DFT results

PBEsol run on NbHfBa₂O₆ (space group P4/mmm), +4.5% [001]/[110] shear strain finished: mean density of states in a window of roughly ±0.2 eV centred on EF = 0.217 states/eV per atom, ΔE vs. the undeformed cell = 7.574 meV per atom, shearing stress = 3.873 GPa
r²SCAN run on rock-salt HfN finished: mean density of states in a window of roughly ±0.2 eV centred on EF = 0.308 states/eV per atom, average Fermi velocity = 10.90 10⁵ m/s
rev-vdW-DF2 run on B₂NAs (space group C2/m) finished: mean density of states in a window of roughly ±0.2 eV centred on EF = 0.133 states/eV per atom
WC run on CuAgCo₂ (space group P-6m2) finished: mean density of states in a window of roughly ±0.2 eV centred on EF = 1.030 states/eV per atom, average Fermi velocity = 3.077 10⁵ m/s, degree of spin polarisation around EF = -70.56 %, max. atomic spin moment ms = 1.773 Bohr magnetons
PBEsol run on CoNiB₂ (space group P2₁/m), uniaxially strained by -1% along [100] finished: mean density of states in a window of roughly ±0.2 eV centred on EF = 0.482 states/eV per atom, ΔE vs. the undeformed cell = 0.896 meV per atom, uniaxial normal stress (compression negative) = -3.926 GPa
PBEsol run on Co₂CrTiSb₂ (space group R3m), uniaxially strained by +0.5% along [11-20] finished: mean density of states in a window of roughly ±0.2 eV centred on EF = 0.559 states/eV per atom, degree of spin polarisation around EF = 99.95 %, max. atomic spin moment ms = 2.437 Bohr magnetons, ΔE vs. the undeformed cell = 0.212 meV per atom, uniaxial normal stress (compression negative) = 0.871 GPa
PBE run on ZrVN2 (space group P4/mmm) finished: mean density of states in a window of roughly ±0.2 eV centred on EF = 0.708 states/eV per atom, average Fermi velocity = 3.871 10⁵ m/s
PBEsol run on Ca2CuO3 (space group Immm) finished: mean density of states in a window of roughly ±0.2 eV centred on EF = 0.117 states/eV per atom